{"formula": "tetragonal BaNi2As4", "sg": "No. 139", "xc": "r2SCAN", "formation energy [eV per atom]": -0.5}
{"formula": "Ba3Mn2ScO9", "sg": "P63/mmc", "xc": "r²SCAN+U", "formation energy [eV per atom]": -2.8}